Computed values

ωB97M-V//r²SCAN+rVV10 run on amorphous Si3N4 with 4.3 NH2 and 4.3 NH per nm², carrying the product of N-H* + Ru(EtCp)(NC4H4) → N-Ru(EtCp)* + pyrrole, H2 adsorbed, 1.16 nm² cell (remark: not checked against measurements; one patch of a glass that a learned potential made; the precursor's own reaction is doubtful; the slab has a lower form) finished: adsorption energy for molecular (undissociated) adsorption, negative if favorable = -0.12 eV
transition-state theory on rev-vdW-DF2//r²SCAN+rVV10 run on bare W(110) slab, reaction Mo(NMe2)4 → Mo(NMe2)3* + NMe2* (Mo(NMe2)4 = tetrakis(dimethylamido)molybdenum) at a full inhibitor layer of aniline (bound by aniline → C6H6N* + ½ H2; 2.7 per nm²), at a gas pressure of 10 Pa, in a 1.48 nm² simulation cell (remark: not checked against measurements; from a constrained structure, not a true saddle; its electronic state is in doubt; the final products' energy is unknown; with estimated vibrations) finished: log10 of the net turnover frequency in s⁻¹ at 150 °C, neglecting competing reactions = -46.9, log10 of the net turnover frequency in s⁻¹ at 250 °C, neglecting competing reactions = -39.1, log10 of the net turnover frequency in s⁻¹ at 350 °C, neglecting competing reactions = -33.8
optB88-vdW//r²SCAN+rVV10 run on (2×1)-O/Mo(110) with 1/2 ML of O at 3-fold sites, tricarbonyl(trimethylenemethane)ruthenium adsorbed on a full inhibitor layer of butanethiol (bound by BuSH → C4H9S* + ½ H2; 5.0 per nm²), 1.82 nm² surface unit cell (remark: not checked against measurements) finished: adsorption energy for molecular (undissociated) adsorption, negative if favorable = -0.73 eV
r²SCAN+rVV10 run on bare TiN(100) surface, bis(N,N'-diisopropylacetamidinato)manganese adsorbed, 1.78 nm² surface unit cell finished: shortest distance from the molecule's Mn to the surface's N = 2.06 angstrom, shortest distance from the molecule's N to the surface's Ti = 2.43 angstrom, adsorption-induced elongation of the molecule's longest-stretched Mn-N bond = 11 %, net Bader charge of the adsorbed molecule = -0.27 e